Calculated properties

## ZrO₂, tetragonal, S.G. P42/nmc, cation sites 3.12% In and 3.12% Nb, stress-free, one quasi-random Zr30InNbO64 cell
r2SCAN+rVV10 results
effective coordination number of indium: 6.1
d_mean(In), bond length: 2.182 Å
effective coordination number of zirconium: 6.6
d_mean(Zr), bond length: 2.153 Å
effective coordination number of niobium: 4.3
d_mean(Nb), bond length: 1.926 Å

## antipolar orthorhombic (Pbca) Hf0.5Zr0.5O2 with In on 12.5% of the cation sites and compensating vacancies on 3.12% of the O sites, stress-free, one quasi-random Hf14Zr14In4O62 cell
r2SCAN+rVV10 results
effective coordination number of indium: 6.0
d_mean(In), bond length: 2.175 Å
effective coordination number of hafnium: 6.6
d_mean(Hf), bond length: 2.122 Å
effective coordination number of zirconium: 6.7
d_mean(Zr), bond length: 2.146 Å

## perovskite SrTiO3 with 2 In for Ti and 1 O vacancy in 8 formula units, lowest arrangement found, stress-free, space group P1
r2SCAN+rVV10 results
remark: not checked against measurements
In effective coordination number: 5.4
largest In displacement magnitude u_max from ideal positions: 0.09 Å
average bond length at the Ti sites: 1.934 Å
minimum bond length around Ti: 1.779 Å
Ti effective coordination number: 5.5
largest Ti displacement magnitude u_max from ideal positions: 0.21 Å

## polar orthorhombic (Pca21) HfO2 with In on 6.25% of the cation sites and compensating vacancies on 1.56% of the O sites, (001) film at 0% biaxial strain, one quasi-random Hf30In2O63 cell
r2SCAN+rVV10 results
effective coordination number of indium: 6.1
d_mean(In), bond length: 2.179 Å
effective coordination number of hafnium: 6.7
d_mean(Hf), bond length: 2.129 Å
effective coordination number of oxygen: 3.4
d_mean(O), bond length: 2.131 Å

## monoclinic (P21/c) HfO2 with In on 12.5% of the cation sites and Ta on 12.5% of the cation sites, stress-free, one quasi-random Hf24In4Ta4O64 cell
r2SCAN+rVV10 results
effective coordination number of indium: 6.4
d_mean(In), bond length: 2.181 Å
effective coordination number of hafnium: 6.7
d_mean(Hf), bond length: 2.125 Å
effective coordination number of tantalum: 6.5
d_mean(Ta), bond length: 2.040 Å